## Rb3CrTe4 [I-43m], -1.5% biaxial strain in the (001) plane, other dimensions held
SOGGA results
density of states N(E) averaged over approximately EF ± 0.2 eV: 0.502 states/eV per atom
spin polarisation near the Fermi level: 99.81 %
largest on-site spin moment: 1.410 μ_B
strain energy per atom: 1.842 meV per atom
average in-plane stress (tensile positive): -0.515 GPa

## MgCl2, sheet, +0.5% biaxial strain in its plane
PBEsol results
ionization potential: 8.23 eV